Crystal & Space group & Method & Result \\
\hline
Ti$_2$GaSi & P2$_1$/m & r²SCAN & volume-specific absorption cross-section σ$_{abs}$/V of a small sphere in H₂O (400–700 nm) 15 μm²/μm³; volume-specific absorption cross-section σ$_{abs}$/V of a small sphere in H₂O (700–1350 nm) 5.5 μm²/μm³ \\
Cs$_2$TlMg$_2$Br$_7$ & I4/mmm & r2SCAN with spin–orbit coupling & spin splitting of the valence band 0.00 meV; valence-band spin-splitting coefficient α 0.00 eV Å; spin-splitting energy ΔE (CB) 0.00 meV; conduction-band spin-splitting constant α 0.00 eV Å \\
YPt3B & P21/m & r²SCAN & number of electrons in occupied 4d states per Y atom 2.1; occupied Y 4d band center relative to the Fermi level -3.21 eV; number of electrons in occupied 5d states per Pt atom 8.9; occupied Pt 5d band center relative to the Fermi level -3.63 eV; number of electrons in occupied 2p states per B atom 2.4; occupied B 2p band center relative to the Fermi level -5.33 eV \\
HfTaC & P3m1 & r²SCAN & Re ε$_r$ at 633 nm wavelength 7.8; dielectric loss factor ε″ at 633 nm wavelength 16 \\
EuMn$_2$O$_5$ & Pbam & r2SCAN+U & bare plasma frequency ω$_{pl}$ 0.30 eV; root mean square (RMS) electron velocity on the Fermi surface 0.53 ×10⁵ m/s; figure of merit ρ$_{0λ}$ 346 ×10⁻¹⁶ Ω m²; plasma frequency along the direction where it is lowest 0.26 eV; ħω_p (max) 0.32 eV; electrical resistivity times electron mean free path (ρ·λ) for transport along the best axis 279 ×10⁻¹⁶ Ω m² \\
Au6Zn8Sn & R-3 & r²SCAN & bulk modulus B$_0$ 104 GPa \\
Sc$_4$RuGa$_3$ & Pmm2 & r²SCAN & Bader volume averaged over Sc sites 12.2 Å3; Bader volume averaged over Ru sites 27.4 Å3; Bader volume averaged over Ga sites 25.1 Å3 \\
(NH4)2Cu(PO3F)2·2H2O & C2/m & r2SCAN+rVV10 & distance to the convex hull 12 meV atom⁻¹; cohesive energy 4.07 eV per atom; density 2.39 g/cm^3 \\
Cr$_3$MnB$_4$ & Pmm2 & r²SCAN & N_3d(E$_F$) of Cr in states/(eV·Cr atom) 0.97; N_3d(E$_F$) of Mn in states/(eV·Mn atom) 0.60; N_2p(E$_F$) of B in states/(eV·B atom) 0.066 \\
MnRu$_4$Al$_3$ & P4/mmm & r²SCAN & total magnetic moment per atom 0.00 Bohr magnetons per atom \\
RbSrI$_2$Br & P4/mmm & r2SCAN shifted to the HSE06 gap with spin–orbit coupling & ordinary refractive index at 589 nm 1.78; n (E ∥ c, λ = 589 nm) 1.76 \\
BaNi2Si2 & I4/mmm & r²SCAN & formation energy from the elements -0.52 eV per atom \\